Calculated properties

crystal, symmetry, case, functional, calculated minimum direct energy gap [eV]
monoclinic PdTeO3, "P2_1/m, no. 11", "two-dimensional (2D) nanosheet, 2 layers", r2SCAN+rVV10, 1.390
monoclinic SrBiO2Br, "P2_1/m, no. 11", "(010) slab, 10.6 Å film", r2SCAN+rVV10, 3.522